DFT results

Within r2SCAN+rVV10, Mg at the Ag position (MgAg) in rhombohedral TaAg3SSe3 (R3m) (1/12 substitution) is found to have a net spin magnetic moment per cell of 1 μ_B and a maximum local spin moment of 0.333 μ_B.
Within HSE06, Sn substituting for As (site 1 of 3) in GaAlBAs3 (Cm) (1 in 18) (remark: doubtful: a missing or small moment may come from starting with too little spin, or none) is found to have a net spin magnetic moment per cell of 0.000 μ_B and a maximum local spin moment of 0.000 μ_B.
Within BEEF-vdW, a (1 0 0)-oriented tetragonal InAg5Sr surface (I-4m2) (10.8 Å thick film) is found to have a theoretical energy band gap of 0.00 eV.
In at the Mg position (InMg) in monoclinic Zn2Cd3MgO6 (Pm) (1/4 substitution) was studied in r²SCAN, where its energy of substitution equals 2.14 eV.
a (0 1 0)-oriented orthorhombic Al3Au2NiZrSc2 surface (Amm2) (6.2 Å thick film) was studied in r2SCAN+rVV10, where its WF equals 3.68 eV.
A neutral Al antisite on the Ag site (AlAg) (site 2 of 3) in tetragonal Al5Ag3 (P4mm) (supercell size: 32 atoms) was studied in HISS, where its electronic density of states near the Fermi level (within about 0.4 eV) equals 0.271 states/eV per atom.
A neutral Ba-site vacancy (VBa) in tetragonal InBaP (P4/nmm) (pure-element reservoirs, 24-atom supercell) was studied in r²SCAN, where its formation energy E_f equals 5.41 eV.
monoclinic Rh3Co3Mo2 (Pm) was studied in HSE06, where its electronic density of states near the Fermi level (within about 0.4 eV) equals 0.419 states/eV per atom, its spin polarization around the Fermi energy equals 9.95 % and its maximum local spin moment equals 1.907 μ_B.
Within PET-MAD-S 1.6 (machine-learned potential), a (11-20)-oriented rhombohedral SrBaF2 surface (R-3m) (11.0 Å thick film) is found to have a surface energy γ of 0.41 J/m2.
A neutral Se vacancy (site 4 of 4) in HfPt4S2Se8 (P-3m1) (45-atom cell) was studied in HSE06+D3(BJ), where its theoretical max. energy gap near EF equals 0.205 eV and its theoretical energy gap between occupied and unoccupied states equals 0.205 eV.
Within r2SCAN+rVV10, monoclinic CrRbCl3 (C2/c) (remark: not the ground state) is found to have a maximum local spin moment of 3.576 μ_B.
Within r²SCAN, a neutral Se vacancy (next to 4 Co) in Co5NiSe8 (I-4m2) (28-atom cell) (remark: doubtful) is found to have a mean radial shift ⟨Δr⟩ of the defect's first neighbours (negative if inward) of 0.057 Å and a largest host-atom relaxation distance of 0.118 Å.